Computed values

Formula; Space group; Theory; Remark; Result; experiment
Cs2NiVSe4; C2/c; r²SCAN+rVV10; -; enthalpy of formation -1.08 eV/atom; -
VS2; P63mc; r2SCAN; -; "magnetic transition temperature (MFA) 550 K; ΘCW 550 K; magnon bandwidth W 438 meV"; -
ThNi4Cd; F-43m; r2SCAN; -; "CIE 1976 lightness 77; CIELAB a* (+ red, − green) 1; yellowness (b*) 5; chroma C* 5"; -
CaPd3Sb2; C2/m; r2SCAN; -; "unscreened Drude plasma frequency ħω_p 3.90 eV; minimum unscreened plasma energy over polarizations 2.97 eV; lowest volume plasmon energy Ep 13.18 eV; −ε1/ε2 at 633 nm 0.36; solar absorptance of an opaque sample 43 %; visible transmittance T_vis at a film thickness of 10 nm 41 %"; -
Bi2O3; Pbcn; HSE06; -; "calculated Eg (direct) 3.80 eV; calculated Eg^SOC 3.00 eV; calculated min. direct gap (incl. SOC) 3.43 eV"; "Bi2O3 (α, monoclinic, P21/c): band gap = 2.8 eV; Bi2O3 (β, tetragonal, P-421c): band gap = 2.58 eV"
BaIn(BF4)F2; P1; r2SCAN; -; cell volume per atom 16.0 Å^3/atom; -
Ca2Pt4AlGe3; P-4m2; r2SCAN; elastically unstable; "stiffness coefficient c11 148 GPa; stiffness coefficient c12 74.3 GPa; stiffness coefficient c13 116 GPa; stiffness coefficient c33 190 GPa; stiffness coefficient c44 45.7 GPa; stiffness coefficient c66 -11.5 GPa"; -
Ba4CaMn2MoO12; R3m; r²SCAN+U shifted to the HSE06 gap; -; "photon energy at which the direct absorption coefficient reaches 1 μm⁻¹ 3.45 eV; calculated absorption onset relative to the band gap 0.11 eV; photon energy at which the direct absorption coefficient reaches 10 μm⁻¹ 3.91 eV; 589 nm absorption coefficient due to k-conserving transitions 0.00 per μm; maximum theoretical PV efficiency for a 0.5-micrometer-thick absorber (direct absorption only) 1.4 %"; -
K2PuI4Cl2; C2/m; r²SCAN+U; -; "mean K Bader volume 25.6 Å^3; mean Pu Bader volume 19.8 Å^3; mean I Bader volume 54.0 Å^3; mean Cl Bader volume 36.6 Å^3"; -
paraelectric rubidium dihydrogen orthophosphate; I-42d; r2SCAN; -; "O 2p orbital occupancy per atom 5.1; occupied O 2p band center relative to the valence band maximum -2.38 eV"; -
Ba4Pd4In; P42/n; r2SCAN; -; "magnitude of e²qQ/h at the Pd site 153 MHz; highest Pd NQR frequency 44.2 MHz; main component Vzz of the EFG tensor at In 6.83 ×10²¹ V/m²; In quadrupolar asymmetry parameter ηQ 0.00; magnitude of e²qQ/h at the In site 127 MHz; highest In NQR frequency 21.2 MHz"; -
Ca2MnS3; Pnma; r2SCAN; -; "shear modulus μ 27.5 GPa; modulus of elasticity 70.9 GPa; Poisson's coefficient ν 0.29; volumetric mass density 2.96 g cm⁻³; bulk modulus 55.1 GPa; AU 0.41"; -
dimanganese trisulfate (Mn2(SO4)3); P21/c; r²SCAN+U; -; "mean Mn Bader volume 8.0 Å^3; mean S Bader volume 3.4 Å^3; mean O Bader volume 14.9 Å^3"; -
MnB2; Immm; r2SCAN; -; "bare plasma frequency ωpl 2.10 eV; rms Fermi velocity ⟨v_F²⟩^(1/2) 2.76 ×10⁵ m/s; λ × ρ0 36.6 ×10⁻¹⁶ Ω m²; minimum plasma energy ħω_p 1.93 eV; largest principal plasma frequency 2.40 eV; resistivity scaling figure of merit ρλ for the best axis 31.3 ×10⁻¹⁶ Ω m²"; -
Ni2FeSe4; C2/m; r2SCAN; -; "bare plasma frequency ωpl 3.03 eV; rms Fermi velocity ⟨v_F²⟩^(1/2) 3.74 ×10⁵ m/s; λ × ρ0 22.5 ×10⁻¹⁶ Ω m²; minimum plasma energy ħω_p 2.36 eV; largest principal plasma frequency 3.60 eV; resistivity scaling figure of merit ρλ for the best axis 17.2 ×10⁻¹⁶ Ω m²"; -
BaNi4Ga6; P-6m2; r2SCAN; -; "reflectance (λ = 450 nm) 44 %; reflectance (λ = 550 nm) 57 %; reflectance (λ = 633 nm) 66 %; reflectance (λ = 650 nm) 67 %"; -